intermetallic Y₃Rh₂Sn, thin (101)-oriented layer, thickness: approx. 10 Å, indexing: ordered cell / mBEEF / mean density of states in a window of roughly ±0.2 eV centred on EF 0.584 states/eV per atom
ilmenite-type zinc metagermanate(10-11) slab in R-3, 8.2 Å thick film / GW (G₀W₀@r²SCAN) / computed band gap Eg 4.53 eV
Ca2Rh4GaSn3 in C222, Pb substituting for Sn (4-fold site), 1 in 9 / r2SCAN meta-GGA / mean density of states in a window of roughly ±0.4 eV centred on EF 0.470 states/eV per atom
intermetallic LaYAl₂ in Fm-3m, neutral Y monovacancy (V_Y), 32-atom supercell / r²SCAN+SOC / mean density of states in a window of roughly ±0.4 eV centred on EF 0.460 states/eV per atom
intermetallic PdIn₂ in C2/m / r2SCAN meta-GGA / mean density of states in a window of roughly ±0.4 eV centred on EF 0.357 states/eV per atom
titanium molybdenum carbide (TiMoC) in I4₁md / r2SCAN meta-GGA / lattice parameter a 4.248 Å / cell length c 8.578 Å
PtSbAs(001) slab in P2₁3, 9.3 Å thick film / r2SCAN meta-GGA / avg. NN distance rNN 2.511 Å / extent of the slab's atomic coordinates along the surface normal 7.743 Å / closest atom–atom distance 2.441 Å
BaMgIn3 in I-4m2 / r2SCAN meta-GGA / mean density of states in a window of roughly ±0.2 eV centred on EF 0.309 states/eV per atom